Calculated properties

Formula  Symmetry  Case  Functional  Remark  Result
Hf4N3  C2/m  -  BEEF-vdW  -  electronic density of states near the Fermi level (within about 0.2 eV) 0.362 states/eV per atom
Ga3Al3AgSr  P4mm  -  vdW-DF2  doubtful  electronic density of states near the Fermi level (within about 0.2 eV) 0.246 states/eV per atom
Ga3Nb4  P6/mmm  -  DFT-LDA  -  electronic density of states near the Fermi level (within about 0.2 eV) 0.820 states/eV per atom
PdPt2Se6  P-31m  +2.25% shear deformation between [11-20] and [1-100]  HSE06+D3(BJ)  -  electronic density of states near the Fermi level (within about 0.2 eV) 0.175 states/eV per atom; E_strain 2.186 meV/atom; shear stress σ_s 1.625 GPa